DFT results

Calculations on the (100) surface of V7Cr [I4/mmm] (10.4 Å film) with vdW-DF-C09 yield a DOS within ~0.2 eV of EF of 1.531 states/eV per atom.
With r2SCAN, we obtain for Mo2CoNi2Si4 [P-3m1] a DOS within ~0.2 eV of EF of 0.949 states/eV per atom.
With r2SCAN+SOC, we obtain for AlTaZrC (10-10) [No. 186] (13.7 Å film) a DOS within ~0.2 eV of EF of 0.518 states/eV per atom.
With rev-vdW-DF2, we obtain for Pd₂Ta (010) [No. 71] (9.6 Å film) a DOS within ~0.2 eV of EF of 0.798 states/eV per atom.
With PBEsol, we obtain for BiBa₂ (100) [No. 139] (5.2 Å film) a DOS within ~0.2 eV of EF of 1.624 states/eV per atom.
With PBEsol, we obtain for CuGeAsSe [R3m] a DOS within ~0.2 eV of EF of 0.165 states/eV per atom and an average electron speed at the Fermi level of 4.401 10⁵ m/s.
With PBEsol, we obtain for Sn₃FeLa (100) [No. 107] (9.3 Å film) a DOS within ~0.2 eV of EF of 0.762 states/eV per atom, an electron spin polarization in an energy window around EF of -54.51 % and a largest on-site spin moment of 2.184 Bohr magnetons.
With optB88-vdW, we obtain for Mn₄YSi₂ [No. 65] a DOS within ~0.2 eV of EF of 0.651 states/eV per atom.